Computed values

According to DFT-r2SCAN, a freestanding 1.39 nm (0001) film of Ti (P6$_{3}$/mmc, No. 194) (number of atomic layers N = 6) (remark: this method missed its lab check on elements' work functions; magnetic here, unlike the bulk, perhaps spuriously) has a WF of 4.00 eV.